{"compound": "MnFe2Ge2", "space_group": "Pmma", "method": "r²SCAN", "magnetic moment per atom [μB per atom]": 0.00}
{"compound": "La6RhO12", "space_group": "R-3", "method": "r²SCAN", "remark": "the magnetic order is undecided", "magnetic moment per atom [μB per atom]": 0.16}
{"compound": "ordered Mg2.75Hg0.25As2", "space_group": "C2", "method": "r2SCAN+rVV10", "magnetic moment per atom [μB per atom]": 0.00}
{"compound": "Na5Ca2SF2", "space_group": "P-3m1", "method": "r²SCAN", "magnetic moment per atom [μB per atom]": 0.00}
{"compound": "AlN", "space_group": "Fm-3m", "method": "r2SCANh", "magnetic moment per atom [μB per atom]": 0.00}
{"compound": "Bi2HgTe4", "space_group": "R-3m", "method": "r2SCAN+D4", "magnetic moment per atom [μB per atom]": 0.00}
{"compound": "InSiTe3", "space_group": "P-31m", "method": "r2SCAN+rVV10", "magnetic moment per atom [μB per atom]": 0.00}
{"compound": "CuGaTi2O6", "space_group": "C2/m", "method": "r²SCAN", "magnetic moment per atom [μB per atom]": 0.00}
{"compound": "NbBSe", "space_group": "P-3m1", "method": "r²SCAN", "magnetic moment per atom [μB per atom]": 0.00}
{"compound": "Li3Ba2NbN4", "space_group": "Cc", "method": "HSE06", "magnetic moment per atom [μB per atom]": 0.00}
{"compound": "Li2CdSi", "space_group": "F-43m", "method": "r2SCAN+rVV10", "magnetic moment per atom [μB per atom]": 0.00}
{"compound": "AgPb2IO6", "space_group": "Pa-3", "method": "r2SCAN+U", "magnetic moment per atom [μB per atom]": 0.00}
{"compound": "InGaSe3", "space_group": "Cc", "method": "r2SCAN+rVV10", "magnetic moment per atom [μB per atom]": 0.00}
{"compound": "langbeinite-type Cs2Ni2Mo3O12", "method": "r2SCAN+U", "remark": "the magnetic order is undecided", "magnetic moment per atom [μB per atom]": 0.00}
{"compound": "BaGe2O5", "space_group": "Pbam", "method": "HSE06", "magnetic moment per atom [μB per atom]": 0.00}
{"compound": "TbBeGeH", "space_group": "P4/nmm", "method": "r²SCAN", "remark": "4f moments left out", "magnetic moment per atom [μB per atom]": 0.00}